Computed values

With DFT (r2SCAN), we obtain for a Zn atom (bonded to 5 O; to 4 O without the defect; 3.62 Å from the defect) at an O vacancy with one H 2.8 Å away (charge -1; as H on metal; the missing O was bonded to 1 Ga and 2 Zn; the metals nearest to the vacant site are Zn at 1.5 Å, Ga at 1.6 Å, Zn at 1.9 Å, Zn at 3.2 Å and Zn at 3.5 Å) in amorphous Ga-Zn oxide (Ga:Zn = 1:5) (remark: such values missed their lab check; a learned potential made the glass; metals trap two of the electrons, and in HSE06 such forms are almost never as stable as charge +1; the sign means little, as η is near 1) a quadrupole coupling C_Q of ⁶⁷Zn of 19.1 MHz and a field-gradient asymmetry η of 0.93.
With ωB97M-V//r2SCAN+rVV10, we obtain for the etch step *Hf + *OH + HF(g) + HF(g) → *Hf-F + HF(g) + H2O(g) (HF turning OH into H2O, with a second HF as the proton's relay) on hydroxylated monoclinic HfO₂(1̄11) (2.3 terminal OH nm⁻², 2.3 bridging OH nm⁻²) (surface area of 1.31 nm² per cell) (remark: not checked against measurements; a better way to the gas may need less) a desorption energy of both gaseous products of 2.40 eV.